r2SCAN meta-GGA gives the Mn 2p core level of Mn2TiGa in P4/mmm (reference: ferromagnetic MnP, in space group 62) a binding energy from the Fermi level of 638.36 eV, a binding energy shift of -0.34 eV, an initial state part of the shift of -0.58 eV and a screening part of the shift of 0.24 eV.
r2SCAN meta-GGA predicts that Cu2MoO4 in Fddd has a static dielectric constant of 8.1.
r2SCAN meta-GGA gives NaY3SiS7 in P63 an electronic permittivity of 6.27, an ionic permittivity of 9.39, a refractive index of 2.50, a birefringence of 0.031, a reflectance below the gap of 0.184 and an electronic polarisability of 37.4 Å³ per formula unit.
HSE06 with spin–orbit coupling gives electrons in Ba2Cu2O3 in C2/m a Seebeck coefficient at 600 K (doping 1e+18 per cm³) of -753 μV/K, a Seebeck coefficient at 600 K (doping 1e+19 per cm³) of -555 μV/K, a Seebeck coefficient at 600 K (doping 1e+20 per cm³) of -361 μV/K and a Seebeck coefficient at 600 K (doping 1e+21 per cm³) of -177 μV/K.